First-principles data

Formula	Space group	System	Theory	Remark	Principal ²⁹Si hyperfine value (smallest in size) [MHz]	Principal ²⁹Si hyperfine value (middle in size) [MHz]	Principal ²⁹Si hyperfine value (largest in size) [MHz]
diamond cubic silicon	Fd-3m	V_Si-V_Si associate, charge -1, spin 1/2, about Cs symmetry, nucleus: Si with 4 Si at 2.36 to 2.37 Å, 3.9 Å from the atom with the most spin, mean of 2 alike	HSE06	the ground state is unsure; may not be the lowest state of this charge; may be spin-contaminated; not the lowest state that a search found; the isotropic part lacks core polarization	-19.9	-20.7	-31.6